Computed values

A gain peak (mostly the antisymmetric N-H stretch of weakly hydrogen-bonded NH2 bonded to Hf and Si; the lower in wavenumber of 2 such) in the infrared difference spectrum (after less before, reacting groups only, field normal to the surface, 20 cm-1 line width) of the step N-HfCl2(NH2)* + NH3 → N-HfCl(NH2)2* + HCl (earlier: HfCl4 binds at N-H and loses Cl as HCl, then NH3 replaces the grafted group's Cl with NH2, releasing HCl) on (0001) face of beta-Si$_3$N$_4$ carrying 6.0 NH$_2$ sites and 6.0 NH sites per nm² (A$_{cell}$ = 1.5 nm²) was studied in r2SCAN+rVV10 (remark: such values missed their lab check in r2SCAN+rVV10; the product may have lower forms), where its band position (harmonic approximation) equals 3527 1/cm.
Within rev-vdW-DF2, the reaction Al(CH3CH(CH2)CH3)3Cl* + NiCl* → Al(CH3CH(CH2)CH3)2Cl* + Ni(CH3CH(CH2)CH3)Cl* on Al-terminated NiAl(100) (remark: this method puts whole depositions too far uphill) is found to have a ΔE$_r$ (each adsorbed species calculated separately) of -0.87 eV.
The ligand transfer F* + Al(CH3)3 → CH3* + AlF(CH3)2, which hands CH3 to a top Hf atom (originally bonded to 6 F) on amorphous HfF$_4$ (A = 1.39 nm² per surface cell) was studied in HSE06-D3(BJ)//r2SCAN+rVV10 (remark: not checked against measurements; one site of one small amorphous model), where its energy of the lowest-energy bound state located relative to the separated reactants equals -1.64 eV and its reaction energy from the most strongly bound state found to the separated products equals 1.79 eV.
Within G0W0@ωB97X-D3(BJ)//ωB97X-D3(BJ), gaseous Au(PMe3) (name: (trimethylphosphine)gold) (remark: not checked against measurements) is found to have an ionization energy of occupied level 1, counted from the highest, degenerate levels grouped of 5.6 eV, an ionization energy of occupied level 2, counted from the highest, degenerate levels grouped of 8.7 eV, an ionization energy of occupied level 3, counted from the highest, degenerate levels grouped of 9.0 eV, an ionization energy of occupied level 4, counted from the highest, degenerate levels grouped of 9.8 eV, an ionization energy of occupied level 5, counted from the highest, degenerate levels grouped of 10.1 eV and an ionization energy of occupied level 6, counted from the highest, degenerate levels grouped of 11.8 eV.
HBr on the (0001) surface of low quartz, α-SiO$_2$, with 9.7 F per nm² (molecularly adsorbed at 0.70 per nm²) was studied in r2SCAN+rVV10, where its smallest interatomic distance between non-bonded adsorbate H and surface F atoms equals 2.27 Å and its largest change in Br-H bond length on adsorption equals 0.001 Å.
Within PW6B95-D3(BJ)//ωB97X-D3(BJ), the prereactive complex in the gas-phase abstraction reaction of O atoms with IrH(CO)$_4$ forming Ir(CO)$_4$ and OH (in the S = 1 spin state) (remark: not checked against measurements; strong spin-orbit coupling is left out) is found to have a ΔH_298 with respect to the isolated reactants of -31.1 kJ/mol.
Within DD-PBE0 on HSE06 geometries, B on Ga's site next to Sc on Ga's site in wurtzite GaN in P63mc (charge +1, spin 1/2, about Cs symmetry, nucleus: N with 3 Ga at 1.94 to 1.96 Å, with the most spin) is found to have an isotropic part of the nitrogen-14 hyperfine tensor of 29.1 MHz, a nitrogen-14 anisotropic hyperfine parameter (A∥ − a)/2 of 36.9 MHz, a ¹⁴N nuclear quadrupole coupling constant of 4.26 MHz and a net spin within the atom's Voronoi cell of 0.806 electrons.
Within TASK, Zr substituting for Al near the a-ZrO$_2$/a-Al$_2$O$_3$ interface (5.0 Å from interface 1 in a-Al$_2$O$_3$, coordinated by 5 O) (remark: one site in one model; shallow levels aren't counted) is found to have a most stable charge state over the full E$_F$ range of the a-ZrO$_2$ bandgap of 1 e.
a single Pd impurity on a subsurface Co site 4.0 Å deep in ferromagnetic Co(0001) was studied in RPBE on rescaled rev-vdW-DF2 geometries (remark: the same calculation in rev-vdW-DF2 missed its lab check on pure metals), where its substitution energy of Pd for Co relative to solid Pd and ferromagnetic bulk Co equals 0.33 eV.
Within G0W0@ωB97X-D3(BJ)//ωB97X-D3(BJ), gaseous VCl3(NEt2) (name: trichloro(diethylamido)vanadium) (remark: not checked against measurements) is found to have an ionization energy of occupied level 13, counted from the highest, degenerate levels grouped of 13.1 eV, an ionization energy of occupied level 14, counted from the highest, degenerate levels grouped of 13.1 eV, an ionization energy of occupied level 15, counted from the highest, degenerate levels grouped of 13.7 eV, an ionization energy of occupied level 16, counted from the highest, degenerate levels grouped of 14.0 eV, an ionization energy of occupied level 17, counted from the highest, degenerate levels grouped of 15.0 eV and an ionization energy of occupied level 18, counted from the highest, degenerate levels grouped of 15.6 eV.
(CH3)2NNH2(ads) → CH3N(CH2)NH2(ads) + H(ads) on Me-amd-precovered (2.5 nm⁻²) Rh(111) (1.57 nm² cell, Me-amd: N,N'-dimethylacetamidinate) was studied in optB88-vdW//rev-vdW-DF2 (remark: the same calculation in rev-vdW-DF2 missed its lab check on clean surfaces' barriers; the clean surface's cell may differ in width), where its coverage-induced shift of the transition-state energy from its clean-surface value, both relative to the gas phase equals 0.53 eV.
$\mathrm{O_{N}}$–$\mathrm{Si_{B}}$ in h-boron nitride (measured cell parameters, net charge +1, electron spin 1/2, defect symmetry close to Cs) was studied in HSE, where its total net spin on boron atoms equals 0.08 electrons, its total net spin on nitrogen atoms equals 0.27 electrons, its total net spin on oxygen atoms equals 0.07 electrons and its total net spin on silicon atoms equals 0.58 electrons.
Within LAK on r2SCAN geometries, an O atom (bonded to 2 In, 1 Ga and 1 Zn at 1.96 to 2.28 Å) in a-InGaZnO (In:Ga:Zn = 3:1:1) (pristine, quenched model 8) (remark: such values missed their lab check; a learned potential made the glass) is found to have a ¹⁷O quadrupole coupling C_Q (eQV_zz/h) of -1.25 MHz.
Within LC-ωPBE-D3(BJ)/SMD//B3LYP-D4, the F⁻-induced scission of the Ge–O bond of GeF$_3$-OSi(OH)$_3$ (a model cluster for Ge silicate) in water (plus 3 explicit H2O, etchant conc. 1 M, proceeding associatively) (remark: this method missed its lab check) is found to have a free energy of the pre-reaction complex with respect to the isolated reactants at 25 °C of 17.3 kJ/mol, a G(first intermediate, adduct) − G(separated reactants) at 25 °C of -68.1 kJ/mol, a Gibbs free energy of TS2 (Ge–O bond formation) relative to the separated reactants at 25 °C of -47.7 kJ/mol, a ΔG of the second intermediate vs. separated reactants (adduct, 25 °C) of -80.0 kJ/mol, a free energy at 25 °C of the third activated complex (2 hydrogen transfers) with the separated reactants taken as zero of -48.1 kJ/mol and a Gibbs free energy change for forming the third intermediate (adduct) from the isolated reactants at 25 °C of -60.4 kJ/mol.
Within PBEsol ΔSCF on r2SCAN geometries, $\mathrm{Si_{Y}}$–$\mathrm{V_{O}}$ in C-type yttria (charge +1, on the Y site with 6 O at 2.25 to 2.33 Å, atom: O with 1 Si at 1.73 Å and 3 Y at 2.37 to 2.51 Å, 1.7 Å from the defect) (remark: such values missed their lab check) is found to have an O 1s core-level binding energy shift from the defect-free crystal of 0.89 eV.
Within optB86b-vdW on r2SCAN geometries, Zr migration by the vacancy mechanism in Ni3Si in Pm-3m (on Ni's site, paired with a vacancy of Ni) (remark: not checked against measurements) is found to have an impurity–vacancy binding energy (positive if attractive) of 0.65 eV.